First-principles data

crystal  space group  system  functional  result
tetragonal CuAl2  I4/mcm  randomly located fluorine interstitial defects (F_i), defect-to-lattice-site ratio 2.9:100  PBEsol  typical nearest-neighbour F–F separation 4.98 angstrom; typical interatomic distance from fluorine to the closest copper atom 3.23 angstrom; typical interatomic distance from fluorine to the closest aluminum atom 1.79 angstrom; typical nearest-neighbour Cu–Cu separation 2.44 angstrom; typical interatomic distance from copper to the closest aluminum atom 2.51 angstrom; typical nearest-neighbour Al–Al separation 2.72 angstrom
cubic Nb  Im-3m  randomly located fluorine interstitial defects (F_i), defect-to-lattice-site ratio 6.0:100  PBEsol  typical nearest-neighbour F–F separation 4.14 angstrom; typical interatomic distance from fluorine to the closest niobium atom 2.08 angstrom; typical nearest-neighbour Nb–Nb separation 2.76 angstrom